Simulation summary

According to PBE+rVV10L, orthorhombic ordered MoAs0.5P0.5 (Pmc21, No. 26) has an electronic DOS in a window of about ±0.2 eV centered on the Fermi energy of 0.589 states/eV per atom.